Calculated properties

r²SCAN gives NaRh2P2 in Amm2 a fraction of incident solar radiation absorbed by a flat surface of 59 %, a LSPR quality factor −ε′/ε″ (λ = 633 nm) of 0.00 and a power reflection coefficient at 633 nm of 32 %.

r²SCAN predicts that BaAu2As2 in I4/mmm has a fraction of incident solar radiation absorbed by a flat surface of 51 %, a LSPR quality factor −ε′/ε″ (λ = 555 nm) of 0.00, a power reflection coefficient at 555 nm of 45 %, a T_vis (daylight, 10 nm thick film) of 30 % and a reflectivity difference ΔR between polarisations at λ = 555 nm of 17 points.

r²SCAN gives CaAl4 in I4/mmm a fraction of incident solar radiation absorbed by a flat surface of 38 %, a LSPR quality factor −ε′/ε″ (λ = 633 nm) of 0.00, a power reflection coefficient at 633 nm of 60 %, a T_vis (daylight, 10 nm thick film) of 12 %, a reflectivity difference ΔR between polarisations at λ = 633 nm of 5 points and a median-to-maximum ratio of the plasma frequencies along the three principal axes of 1.

r²SCAN gives LiMgPtAl in F-43m a fraction of incident solar radiation absorbed by a flat surface of 21 %, a LSPR quality factor −ε′/ε″ (λ = 633 nm) of 3.73, a power reflection coefficient at 633 nm of 87 % and a T_vis (daylight, 10 nm thick film) of 64 %.